DFT results

optB88-vdW//r2SCAN+rVV10 gives the reaction MoOCl4 → MoOCl3* + Cl* on bare Mo(110) (1.12 nm² cell) (remark: not checked against measurements) a reaction energy from the separated reactants to the adsorbed products of -6.42 eV. RPBE//rev-vdW-DF2 gives the reaction Ru(Me-amd)2(CO)2* → Ru(Me-amd)(CO)2* + Me-amd* on Ru(10-15) (Me-amd: N,N'-dimethylacetamidinate) (remark: this method puts whole depositions too far uphill) a ΔE$_r$ (each adsorbed species calculated separately) of -2.07 eV. HSE06-D3(BJ)//r2SCAN+rVV10 gives the reaction BH3(g) → BH2* + H* (dissociative adsorption) at neighbouring atoms of two dimers in one row (bare Si and bare Si) on clean Si(001)-(2×1) (surface cell area 2.36 nm²) (remark: not checked against measurements; the path was followed in a higher electronic state) a reaction energy relative to the separated reactants of -1.96 eV. rev-vdW-DF2 predicts that the reaction Al(C2H5)(acac)* → Al(acac)* + C2H5* on Al/Co-terminated CoAl(110) (acac: acetylacetonate) (remark: this method puts whole depositions too far uphill; the program warned about an electronic state) has a ΔE$_r$ (each adsorbed species calculated separately) of 0.24 eV. HSE06-D3(BJ)//r2SCAN+rVV10 predicts that the reaction O-H* + (O)2SiHCl* → (O)3SiH* + HCl (later ligand exchange; following O-H* + SiHCl3 → O-SiHCl2* + HCl and then O-H* + O-SiHCl2* → (O)2SiHCl* + HCl; the grafted Si is bonded to two O of the surface) on OH-terminated amorphous SiO$_2$ (4.1 OH/nm²) (surface cell area 1.45 nm²) (remark: not checked against measurements; one patch of a glass that a learned potential made) has a best-site reaction energy, products separated of 1.25 eV. RPBE//rev-vdW-DF2 gives the reaction of adsorbed IrF$_6$ with adsorbed AlH$_3$ to form adsorbed IrF$_5$ and AlH$_3$F on Ir(111) (remark: this method puts whole depositions too far uphill; a bond is so stretched that an adsorbate may be little more than its pieces) a ΔE$_r$ (each adsorbed species calculated separately) of -2.72 eV. RPBE//rev-vdW-DF2 gives the reaction CCH2CH2CH(O)CHC* + O* → CCHCH2CH(O)CHC* + OH* on W(110) (remark: not checked against measurements) a ΔE$_r$ (each adsorbed species calculated separately) of 1.05 eV. optB88-vdW//r2SCAN+rVV10 predicts that the reaction Hf(NEtMe)4 → Hf(NEtMe)3* + NEtMe* (Hf(NEtMe)4 = tetrakis(ethylmethylamido)hafnium) on bare Cu(100) (1.01 nm² cell) (remark: not checked against measurements) has a reaction energy from the separated reactants to the adsorbed products, with the surface annealed of -2.08 eV. HSE06-D3(BJ)//r2SCAN+rVV10 predicts that the reaction Hacac → C5H7O2* + H* (Hacac = acetylacetone (enol)) on (3 NH$_2$ + 1 NH$_3$) per 4 top Al atoms on AlN(0001) (1.00 nm² surface unit cell) (remark: not checked against measurements; the polar slab has an unscreened field) has a reaction energy from the separated reactants to the adsorbed products of -0.57 eV. optB88-vdW//rev-vdW-DF2 predicts that the transfer of one CH$_3$CH(CH$_2$)CH$_3$ ligand from adsorbed Al(CH$_3$CH(CH$_2$)CH$_3$)2 to the Al/Sc-terminated Al$_3$Sc(111) surface to leave adsorbed Al(CH$_3$CH(CH$_2$)CH$_3$) (remark: this method puts whole depositions too far uphill) has a ΔE$_r$ (each adsorbed species calculated separately) of 0.16 eV. RPBE//rev-vdW-DF2 gives the reaction WI3* → WI2* + I* on Si-terminated tetragonal WSi2(112) (remark: this method puts whole depositions too far uphill) a ΔE$_r$ (each adsorbed species calculated separately) of -0.36 eV. RPBE//rev-vdW-DF2 gives H loss from CH$_3$CH$_2$CHC* to give CH$_3$CHCHC* and H* on Si-terminated C49-TiSi$_2$(021) (a axis shortest, b axis longest) (remark: not checked against measurements) a ΔE$_r$ (each adsorbed species calculated separately) of 0.15 eV. optB88-vdW//rev-vdW-DF2 gives the dissociation of Rh(hfac)(CO)* into Rh(CO)* and hfac* on Rh(111) (hfac: hexafluoroacetylacetonate) (remark: this method puts whole depositions too far uphill) a ΔE$_r$ (each adsorbed species calculated separately) of 0.28 eV. rev-vdW-DF2 predicts that CH$_3$CH$_2$CH_ads → CH$_3$CH$_2$C_ads + H_ads on aluminum-terminated RuAl(100) (remark: not checked against measurements) has a ΔE$_r$ (each adsorbed species calculated separately) of 0.72 eV. rev-vdW-DF2 gives Al(CH$_3$)F dissociation into AlF and CH$_3$ on the Al-terminated (110) surface of γ-TiAl (remark: this method puts whole depositions too far uphill) a ΔE$_r$ (each adsorbed species calculated separately) of 0.59 eV. rev-vdW-DF2 predicts that the surface reaction P2(ads) → 2 P(ads) on Si-terminated MoSi$_2$(112) (tetragonal phase) (remark: not checked against measurements; the surface itself rearranges) has a ΔE$_r$ (each adsorbed species calculated separately) of -0.23 eV.